First-principles data

r2SCAN predicts that tetragonal Zn2Ru2P in P4/mbm has a reflectance (450 nm) of 49 %, a reflectance (550 nm) of 44 %, a reflectance (633 nm) of 51 % and a reflectance (650 nm) of 53 %. r2SCAN gives trigonal AuHf3CN in P-3m1 a reflectance (450 nm) of 42 %, a reflectance (550 nm) of 53 %, a reflectance (633 nm) of 57 % and a reflectance (650 nm) of 58 %. r2SCAN gives orthorhombic PdMo5Nb6 in Immm a reflectance (450 nm) of 57 %, a reflectance (550 nm) of 63 %, a reflectance (633 nm) of 69 % and a reflectance (650 nm) of 69 %. r2SCAN predicts that monoclinic ZnAgNiLa2 in P21/m has a reflectance (450 nm) of 52 %, a reflectance (550 nm) of 58 %, a reflectance (633 nm) of 59 % and a reflectance (650 nm) of 60 %.